Crystal	System	Theory	Remark	Result
aqueous reaction of H$_{3}$PO$_{4}$ with BF$_{2}$-OSi(OH)$_{3}$ (a model cluster for borosilicate glass) that breaks the B–O bond	3 further explicit waters, etchant at 1 mol/L, associative path	r2SCAN-D4/SMD//B3LYP-D4	this method missed its lab check	Gibbs energy of the intermediate relative to the separated reactants (adduct, 25 °C) -40.4 kJ/mol
α-cristobalite SiO$_{2}$(101) slab bearing 4.9 single silanols (≡Si-OH) per square nanometer of surface	band of the bend of OH bonded to Si (the lower in wavenumber of 2 such; 2 modes per cell) at the reacting site before the step Al-O-H* + HfCl4 → Al-O-HfCl3* + HCl (earlier: AlMe3 monomer binds at O-H and loses Me as CH4, then H2O replaces the grafted group's Me with OH, releasing CH4 (twice)), 1.6 nm² cell	rev-vdW-DF2	not checked against measurements; less sure, as it couples to atoms that were held	infrared intensity (per cell, field normal to the surface) 32 km/mol
amorphous form of In$_{2}$O$_{3}$	11 non-hydroxyl O atoms (those within 4 Å of the defect) at interstitial H (charge +1; as a hydroxyl; nearest metals In at 2.5 Å, In at 2.6 Å, In at 2.7 Å, In at 2.8 Å and In at 2.9 Å)	r2SCAN meta-GGA	not checked against measurements; a learned potential made the glass; without the cell's charged background, about 0.2 eV higher per unit of positive charge	mean initial-state O 1s binding-energy shift (relative to the same atoms without the defect) 0.16 eV
gas-phase ligand exchange NbH3Cp2 + AlH3 → NbH4Cp + AlH2Cp	-	ωB97X-D3(BJ)	-	transition-state entropy at 298 K and 1 bar (relative to the separated reactants, singlet path, step 1 of 2) -148.1 J/(mol K); zero-point contribution to the transition-state enthalpy (relative to the separated reactants, singlet path, step 1 of 2) 9.1 kJ/mol
gas-phase protolysis Ir(acac)(CO)2 + (CH3)2NNH2 → Ir(CH3N(CH3)NH)(CO)2 + Hacac	Hacac: acetylacetone (enol), acac: acetylacetonate	ωB97X-D3(BJ)	-	activation entropy at 298 K and 1 bar (from separated reactants, singlet path) -188.0 J/(mol K); zero-point contribution to the activation enthalpy (from separated reactants, singlet path) 1.6 kJ/mol
α-GaN	aluminum-manganese pair (Al$_\text{Ga}$–Mn$_\text{Ga}$), charge 0, spin 2, about Cs symmetry, nucleus: Mn with 4 N at 1.95 to 2.02 Å, part of the defect and with the most spin	DD-PBE0 on HSE06 geometries	-	net spin on the atom (in its Voronoi cell) 3.761 electrons
aqueous-phase ligand substitution step [TiO(H$_{2}$O)$_{5}$]²⁺ + C$_{9}$H$_{7}$NO ⇄ [TiO(C$_{9}$H$_{7}$NO)(H$_{2}$O)$_{4}$]²⁺ + H$_{2}$O	ligand, in any protonation state: 8-hydroxyquinolinate	ωB97M-V/SMD//B3LYP-D4 with 12 explicit outer waters	not checked against measurements, and ωB97M-V/SMD's mean absolute error on binding constants is 2.5 log units	log10 of the equilibrium constant at 25 °C 7.4; standard Gibbs energy of reaction at 25 °C -42.0 kJ/mol
pristine Mo(110)	surface Mo atom (bonded to 10 Mo, and to Hf of the adsorbate; 0.1 Å below the adsorbate-free surface's top heavy atom) beside intact adsorbed Hf(OtBu)4, coverage 0.65 per nm²	r2SCAN on r2SCAN+rVV10 geometries	-	Bader charge of Mo (ground state) -0.26 e; Bader charge of Mo (with the core hole, counting its charge) -0.72 e
a-InGaZnO (In:Ga:Zn = 2:1:1)	O atom (of a hydroxyl; neighbours Zn at 2.06 Å (which has 4 O), In at 2.23 Å (5 O), In at 2.42 Å (6 O); H at 0.978 Å; 0.98 Å from the defect) at interstitial H (charge +1; as a hydroxyl; nearest metals Zn at 2.5 Å, In at 2.7 Å, In at 2.8 Å, In at 3.2 Å and In at 3.2 Å), 1 eV broadening, energy scale calibrated to ZnO's measured peak	LAK with a full core hole on r2SCAN geometries	not checked against measurements; a learned potential made the glass	peak cross-section of the O K-edge absorption (the only peak) 1.51 Mb
amorphous indium gallium oxide with an atomic In:Ga ratio of 1:1	O atom (bonded to 3 In; 2.81 Å from the defect) at interstitial H (charge +1; as a hydroxyl; nearest metals Ga at 2.5 Å, In at 2.7 Å, In at 2.7 Å, Ga at 2.8 Å and In at 3.1 Å)	HSE06 on r2SCAN geometries	such values missed their lab check; a learned potential made the glass	quadrupole coupling C_Q of ¹⁷O 5.68 MHz
zinc-blende InP	carbon-silicon pair (C$_\text{P}$–Si$_\text{In}$), charge 0, atom: C with 1 Si at 1.87 Å and 3 In at 2.30 Å, part of the defect	r2SCAN meta-GGA	-	Bader charge of C (ground state) -1.59 e
a-InGaZnO (In:Ga:Zn = 2:3:1)	O atom (bonded to 1 In and 2 Ga; 2.59 Å from the defect) at interstitial H (charge -1; as H on metal; nearest metals Ga at 1.7 Å, Zn at 1.8 Å, Ga at 2.7 Å, Ga at 3.1 Å and In at 3.2 Å)	LAK on r2SCAN geometries	such values missed their lab check; a learned potential made the glass; usually not the lowest form at this charge	quadrupole coupling C_Q of ¹⁷O 4.65 MHz